First-principles data

scalar-relativistic r2SCAN gives a single gas-phase pair of neutral F and Sb atoms (lowest-energy state found, separate α and β spatial orbitals) a Nα − Nβ at R = 1.1 Å of 2, a Nα − Nβ at R = 1.2 Å of 2, a Nα − Nβ at R = 1.3 Å of 2, a Nα − Nβ at R = 1.4 Å of 2, a Nα − Nβ at R = 1.5 Å of 2 and a Nα − Nβ at R = 1.6 Å of 2.
HSE06-D3(BJ)//r2SCAN+rVV10 predicts that the reaction O-H* + MoCl5 → O-MoCl4* + HCl at a full inhibitor layer of ethanol (bound by EtOH + OH* → C2H5O* + H2O; 4.1 per nm²), less one molecule per cell, on a-TiO2 with a surface OH coverage of 4.1 per nm² (1.46 nm² supercell) (remark: not checked against measurements; one patch of a glass that a learned potential made; other bonds change too) has an overall energy change of reaction from isolated reactants to isolated products of -0.19 eV.
transition-state theory on r2SCAN+rVV10 (no better than guessing on published processes) gives the initial uptake of tetrakis(dimethylamido)molybdenum with no inhibitor on TiN(111), with a full layer of O in the places of the next N, and H on one O in three versus amorphous SiO2 with 4.1 OH per nm² (precursor at 10 Pa) (remark: this method missed its lab check on sticking probabilities; first steps on ideal surfaces, not a film's selectivity; one patch of a glass that a learned potential made; the slab has a lower form; this approach missed its lab check on selectivity; uptake on SiO2 may be too high; uptake on oxidised TiN is rough) a log₁₀ of the uptake-rate ratio of oxidized TiN to SiO2 at 150 °C of 0.0, a log₁₀ of the uptake-rate ratio of oxidized TiN to SiO2 at 250 °C of 0.0 and a log₁₀ of the uptake-rate ratio of oxidized TiN to SiO2 at 350 °C of -0.6.
B3LYP-D4/C-PCM with 12 explicit outer waters gives the [CeCl(OH)(H2O)6]⁺ cation in water (dodecahedral, doublet) an av. Ce–Cl bond distance of 2.970 Å, a mean bond length ⟨Ce–OH⟩ of 2.356 Å, an average Ce–OH₂ bond length of 2.630 Å, a number of solute–outer water hydrogen bonds with the solute as donor of 11 and a count of accepted hydrogen bonds from outer-sphere water of 8.
HSE06 gives the point defect Ir(Si) in low quartz (silicon dioxide) (charge +2, spin 1/2, about C2 symmetry, nucleus: Si with 4 O at 1.58 to 1.74 Å, 3.2 Å from the atom with the most spin, mean of 2 alike) a N↑ − N↓ in the atom's Voronoi cell of 0.003 electrons, a p-orbital spin population in the atom's PAW sphere of 0.001 electrons and a d contribution to the site's PAW-sphere spin magnetisation of 0.001 electrons.
r²SCAN predicts that an H atom (neighbours Ga at 1.62 Å (which has 3 O), Ga at 1.75 Å (4 O); nearest O at 2.53 and 2.58 Å) at an O vacancy holding one H (charge 0; as H on metal; the missing O was bonded to 2 Ga and 1 Zn; nearest metals Ga at 1.6 Å, Ga at 1.8 Å, Zn at 2.1 Å, Ga at 3.2 Å and Ga at 3.3 Å) in amorphous gallium-zinc oxide (2:1 Ga:Zn) (remark: not checked against measurements; a learned potential made the glass; this form is never the stable one in HSE06) has a ¹H a_iso of 1.3 MHz, a ¹H hyperfine interaction along the principal axis of weakest coupling of 0.4 MHz, a ¹H hyperfine coupling tensor principal component (intermediate in magnitude) of 0.8 MHz and a ¹H A-tensor principal value (largest by absolute value) of 2.8 MHz.
r2SCAN+rVV10 gives hydroxylated bixbyite In2O3(111) (3.4 bridging OH nm⁻²) after exchange of 0.6 OH nm⁻² for F (1.78 nm² surface cell) (remark: from a provisional projection) an initial mean ICOHP of intact In–O backbonds, surface In later bonded to 1 added F of -3.42 eV and a ⟨ICOHP⟩ of intact In–O backbonds, after modification, surface In with 1 added F of -3.47 eV.
r2SCAN-D4/SMD//B3LYP-D4 with 12 explicit outer waters gives the aqueous complexation reaction [Ir(NH3)4(H2O)2]3+ + NH3 = [Ir(NH3)5(H2O)]3+ + H2O (remark: the same calculation in ωB97M-V/SMD missed its lab check; the method's mean absolute error on like measurements is 1.9 log units) a decadic logarithm of the complexation constant at 25 °C of 9.7.
r2SCAN+rVV10 gives the reaction Ge (adatom) + Si (top layer) → Ge (top layer) + Si (adatom) (incorporation of an adatom) on clean Si(001)-2×1 with +3.0% in-plane biaxial strain (2.51 nm² surface cell) (remark: includes a change in the dimers' buckling and spins) an average Ge-surface bond length for an adsorbed Ge atom of 2.48 Å and a mean Ge-host bond distance (Ge in the surface layer) of 2.47 Å.
r2SCAN+rVV10 predicts that Y,F-codoped monoclinic HfO2 (P21/c) with Y on 6.25% of cation sites and F on 3.12% of anion sites (relaxed lattice parameters and positions (zero stress), one Hf30Y2O62F2 SQS, no configurational averaging) (remark: not checked against measurements) has an E − E_Pca2_1 of -35.5 meV per formula unit.
ωB97M-V/C-PCM//B3LYP-D4 predicts that the H3PO4-assisted hydrolysis of the Si–Si bond in the silicon cluster model Si(SiH3)2(OH)-SiH3 in aqueous solution (with 3 extra explicit water molecules and 1 M etchant, via an associative route other than the lowest route identified) (remark: this method missed its lab check; a structure keeps a stray imaginary mode) has a Δ‡G at 25 °C (greatest increase from the reactants or any preceding local minimum) of 135.6 kJ/mol.
r²SCAN gives (Al, V):ZrO2, antipolar orthorhombic Pbca, Al/(all cations) = 9.38%, V/(all cations) = 9.38% (relaxed lattice parameters and positions (zero stress), one Zr26Al3V3O64 SQS, no configurational averaging) (remark: not checked against measurements) a calculated band-gap energy (counting any defect levels) of 2.09 eV.
ωB97M-V/SMD//B3LYP-D4 predicts that Si-N bond scission by aqueous HF in Si(NHSiH3)(NH2)2-NHSiH3 (a model cluster for Si3N4) (1 M etchant, 3 more waters treated explicitly, associative channel) (remark: this method missed its lab check; probably overstates the barrier, as another protonated group would leave first; ωB97M-V's Si-N barriers are far below those from measured etch rates) has a gas-phase electronic energy component of the Gibbs free energy of activation at 25 °C of 103.4 kJ/mol, a continuum solvation contribution to the Gibbs energy of activation at 25 °C of -31.7 kJ/mol, a ZPE correction to the activation free energy at 25 °C of -8.6 kJ/mol, a thermal enthalpy contribution to ΔG‡ at 25 °C of -3.7 kJ/mol and a −TΔ‡S (25 °C) of 7.5 kJ/mol.
rev-vdW-DF2 gives a 2-atom Sn cluster on bare MgO(100) (lowest form found, unreacted with the surface) (remark: the same calculation in r2SCAN+rVV10 missed its lab check; the program warned about an electronic state) a binding energy per atom relative to free atoms (positive = bound) of 2.25 eV.
HSE06-D3(BJ)//r2SCAN+rVV10 with a ωB97M-V cluster correction gives the reaction SiH2I2(g) → SiH2I* + I* (dissociative adsorption) at the two atoms of one dimer (bare Si and bare Si) on 2×1-reconstructed Si(001), otherwise Cl-terminated (2.36 nm² surface cell) (remark: r2SCAN+rVV10 missed its lab check on barriers) an activation barrier relative to the adsorbed state of 0.14 eV, an apparent activation energy (TS relative to the separated reactants) of -0.97 eV and a reverse barrier of 1.70 eV.
r2SCAN+rVV10 predicts that a single Ni adatom at a B step (with a triangular microfacet) of Ni(111) (remark: this method missed its lab check on barriers) has an upper-terrace diffusion barrier (hopping) of 0.084 eV, a migration barrier along the step bottom, by hopping of 0.413 eV, an E_hop for descent over the step (from the upper edge) of 0.704 eV, a ΔEES for the hopping mechanism, ETS(descent) − ETS(terrace) of 0.589 eV, a step-descent barrier by exchange, from the upper step edge of 0.325 eV and an Ehrlich–Schwoebel barrier for exchange (step-descent saddle energy minus terrace saddle energy) of 0.210 eV.
r2SCAN+rVV10 gives the reaction SiCl2(g) + CH3* → CH2(SiHCl2)* (insertion in a surface bond) at a surface Si atom on otherwise H-covered 4H-SiC(0001) (a neighbouring Si bears H, 0.98 nm² cell) a ΔE_ZPE of the intrinsic activation barrier (adsorbed state → TS) of -0.11 eV, a ΔZPE of the transition state relative to the separated reactants of -0.09 eV, a ZPE(adsorbed state before reaction) − ZPE(separated reactants) of 0.02 eV and a ZPE correction to the reaction energy, separated reactants → product of 0.01 eV.
r2SCAN-D4//ωB97X-D3(BJ) gives gaseous IrOBr2⁺ (singlet, cation of: dibromooxoiridium) a singlet–triplet splitting ΔEST (triplet minus singlet, no ZPE) of 0.07 eV.
PBE0-D3(BJ) on r2SCAN+rVV10 geometries gives one Xe atom in amorphous Si4O5N2 (at one cell's lowest site, centred 2.12 Å from the nearest atom of the undisturbed glass, closest contact Xe to O 3.06 Å) (remark: not checked against measurements; a learned potential made the glass; bonds of the glass change) an E(host + dissolved gas) − E(host) − E(free gas) of 0.24 eV.
r2SCAN-D4//ωB97X-D3(BJ) predicts that the reactant complex of the gas-phase abstraction Ru(C6H6)(chd) + OH → Ru(cyclo[CH2CHCHCHCHCH])(C6H6) + H2O (doublet; chd: 1,3-cyclohexadiene) (remark: not checked against measurements) has a relative enthalpy ΔH at 298 K (isolated reactants taken as zero) of -156.0 kJ/mol.
HSE06 ΔSCF on r2SCAN+rVV10 geometries predicts that a C atom (in CH3; bonded to 3 H, and to Al of the surface) of reacted ZnMe2 (split into CH3Zn (on O) and CH3 (on Al)) on clean α-Al2O3(0001) slab (adsorption density 0.73 nm⁻²) (remark: its lab check passed, but had no case like this; other products may be lower) has a binding energy Eb of the carbon 1s level with respect to the vacuum level of the surface without adsorbates (calibrated to one measured line) of 287.48 eV.
HSE06 on r2SCAN geometries gives C2/m β-Ga2O3 with 8.33% Sn-for-Ga substitution (3.2×10²¹ dopants per cm³) (neutral dopant in a periodic supercell, site coordinated by 6 O, undoped r2SCAN lattice parameters, Cs site symmetry, without SOC) (remark: this method missed its lab check; the Fermi level is uncertain) a Fermi level position above the VBM of 5.690 eV and a doping-induced increase in optical bandgap of 1.564 eV.
optB88-vdW//rev-vdW-DF2 gives MoCp(NO) adsorbed on Mo(321) (remark: the same calculation in rev-vdW-DF2 missed its lab check; some starts fell apart, so it may be short-lived) a formation energy with Mo(s), CH4(g), NH3(g), H2O(g) and H2(g) as reference species of 4.37 eV.
HSE06 on r2SCAN geometries predicts that a Ga atom (bonded to 4 O at 1.85 to 1.93 Å) in amorphous Ga2O3 (defect-free, quenched sample 3) (remark: such values missed their lab check; a learned potential made the glass) has a ⁷¹Ga QCC (C_Q) of 25.4 MHz.
DD-PBE0 predicts that V_OH defect (one H inside an O vacancy) in a-In-Ga-Zn-O with In:Ga:Zn = 1:2:1 (mean value over the sites) (remark: a learned potential made the glass; not checked against measurements; in r2SCAN it would probably ionise first at some sites) has a smallest single-jump barrier for metal-bonded H to form a hydroxyl group, charge state +1 of 1.36 eV and a lowest saddle-point energy relative to the initial site for one H hop between metals, q = +1 of 1.66 eV.
rev-vdW-DF2 predicts that molybdenum replacing one host atom in the outermost plane of the ruthenium (10-10) surface (remark: this method missed its lab check on pure metals) has a formation energy of substitutional Mo on the Ru site (referenced to the elemental solids) of -0.34 eV and an impurity segregation energy, E(this site) − E(same site type 4.6 Å deep) of -0.07 eV.
RPBE at r2SCAN's lattice gives F on O's site next to interstitial H in monoclinic HfO2 (space group P21/c) (charge 0, at a 3-fold site of O, C1 symmetry, local vibrational mode: the 2nd highest of 3) a mode frequency (harmonic) of 1352 cm⁻¹.
HSE06+rVV10 on r2SCAN+rVV10 geometries predicts that single K atom on free-standing monolayer 1H-MoS2 with a single Mo vacancy (remark: the same calculation in r2SCAN+rVV10 missed its lab check) has a −ΔE_ads at the most stable site, relative to the free atom of 3.69 eV, an energy of the transition state for crossing the sheet, with the free atom as zero of -1.28 eV, a ΔE_min (ref. adatom on pristine sheet) of -1.78 eV and an energy relative to an adatom on the pristine sheet at the transition state for passing through of 0.63 eV.
DD-RSH-CAM gives the point defect Al(i) in GaN (gallium(III) nitride) (remark: a lower state may be missing; this method missed its lab check) a (+3/+1) CTL above the VBM of 2.89 eV and a (+3/+1) CTL below the CBM of 0.74 eV.
r²SCAN predicts that an In atom (neighbours O at 2.04, 2.05, 2.07 and 2.17 Å; nearest metal Zn at 2.92 Å; 2.27 Å from the defect) at an O vacancy (charge +1; the missing O was bonded to 1 In and 2 Zn; nearest metals Zn at 1.9 Å, Zn at 1.9 Å, In at 2.3 Å, Zn at 2.8 Å and Zn at 3.1 Å) in amorphous 5:1:6 indium-gallium-zinc oxide (remark: a learned potential made the glass; it may ionize in a larger cell; this form is never the stable one in HSE06) has a local s spin magnetization inside the PAW sphere of 0.007 electrons, a p-orbital spin population in the atom's PAW sphere of 0.007 electrons and a net spin of d character in the atom's projector augmented-wave sphere of 0.005 electrons.
ωB97M-V/SMD//B3LYP-D4 with no outer waters predicts that the monoanion [Cu(C2O4)(OH)(H2O)2]⁻ in water solution (square pyramidal, doublet, ligand bound by 2 carboxyl O; ligand, in any protonation state: oxalate) has an IAO-derived charge on the copper atom of 1.41 e, an intrinsic atomic orbital charge on the oxalate ligand of -1.73 e, an IAO charge per coordinated H2O (avg.) of 0.06 e, an IAO charge on the hydroxide ligand of -0.79 e, a partial charge on the most positive H atom from intrinsic atomic orbital analysis of 0.434 e and a spin population at the Cu center of 0.74.
RPBE ΔSCF on r2SCAN+rVV10 geometries predicts that a Si atom (bonded to 3 H and N) of intact adsorbed SiH3(NMe2) on clean RuAl(110) (adsorption density 1.00 nm⁻²) (remark: its lab check passed, but had no case like this; at best metastable, as a reacted form is lower) has a Si 2p3/2 BE (vs. EF, one-point calibration to experiment) of 101.21 eV.